First-principles data

With r2SCAN-L, we obtain for hexagonal NiAu₂Sn₂ (No. 187) an energy of formation of 0.0 eV per atom.

With r2SCAN, we obtain for cubic LiZrPdGa (No. 216) an energy of formation of -0.7 eV per atom.

Calculations on In3AlGa2P6 (C2/m) with r2SCAN yield an energy of formation of -0.1 eV per atom.

With LDA, we obtain for monoclinic Ca₂WSe₅ (No. 5) (remark: doubtful: it includes the strain energy of another functional's geometry) an energy of formation of -0.9 eV per atom.

Calculations on Ir2B (P63/mmc) with SevenNet-0 (machine-learned potential) (remark: doubtful: it relaxed to a cell whose proportions differ from the given one's by over 8%) yield an energy of formation of -0.2 eV per atom.

With SOGGA, we obtain for SbAl3As4 (P3m1) an energy of formation of -0.1 eV per atom.

Calculations on rhombohedral Cd₃S₂Te (No. 160) with vdW-DF3-opt1 yield an energy of formation of -0.5 eV per atom.

Calculations on monoclinic InSbO₄ (No. 12) with r2SCAN yield an energy of formation of -1.6 eV per atom.

Calculations on tetragonal LaCuSi₃ (No. 107) with RPA@r2SCAN yield an energy of formation of -0.3 eV per atom.

Calculations on hexagonal LaPtSb (No. 186) with rSCAN yield an energy of formation of -1.3 eV per atom.

With PBEsol, we obtain for triclinic K₄NiP₂S₈ (No. 2) an energy of formation of -0.9 eV per atom.

With HSE06, we obtain for BaAu2HfSe3S (P1) (remark: doubtful: it includes the strain energy of another functional's geometry) an energy of formation of -1.1 eV per atom.

With SevenNet-l3i5+D3(BJ) (machine-learned potential), we obtain for cubic CuNbF₆ (No. 225) an energy of formation of -2.5 eV per atom.

Calculations on cubic Cu₇Co (No. 225) with HSE06 (remark: not the ground state) yield an energy of formation of 0.0 eV per atom.

Calculations on orthorhombic Hf₂TiN (No. 65) with MACE-MPA-0 (machine-learned potential) yield an energy of formation of -0.8 eV per atom.

Calculations on trigonal RbAu₃Te₂ (No. 164) with optPBE-vdW (remark: doubtful: it relaxed to a cell whose proportions differ from the given one's by over 8%) yield an energy of formation of -0.4 eV per atom.

With rSCAN, we obtain for cubic NbRuP (No. 216) an energy of formation of -0.7 eV per atom.

With PBEsol, we obtain for orthorhombic HgP₂ (No. 33) an energy of formation of 0.0 eV per atom.

Calculations on cubic VFeCoZn (No. 216) with RPA@PBEsol (remark: doubtful: it includes the strain energy of another functional's geometry) yield an energy of formation of -0.1 eV per atom.

With PET-OMat-S (machine-learned potential), we obtain for rhombohedral CsReCl₆ (No. 148) an energy of formation of -1.2 eV per atom.

Calculations on orthorhombic ZrSn₃O₈ (No. 47) with LDA (remark: doubtful: it includes the strain energy of another functional's geometry) yield an energy of formation of -2.4 eV per atom.

Calculations on cubic Li₄Ta₃NbO₁₂ (No. 229) with SevenNet-0 (machine-learned potential) yield an energy of formation of -2.5 eV per atom.

Calculations on RbLiBr2 (P4/nmm) with WC yield an energy of formation of -1.8 eV per atom.

Calculations on orthorhombic La₂PtGa₃ (No. 44) with PBEsol yield an energy of formation of -0.8 eV per atom.